With PW91, we obtain for Ta2Nb2WB5 (R-3m) a density of states within about 0.2 eV of the Fermi level of 0.251 states/eV per atom.
With AM05, we obtain for K4PtNiH4 (No. 123) (-1% uniaxial strain along [110]) (remark: doubtful: the gap is so narrow that the bands may be crossed or inverted) a calculated smallest direct gap of 0.102 eV.
Calculations on RuNbO4 (No. 65) with DFT-PBEsol yield a volume of 11.0 Å³/atom.
Calculations on HfSn3O8 (No. 10) with DFT-PBEsol yield a hole mass (harmonic mean over directions) of 1.515 m_e.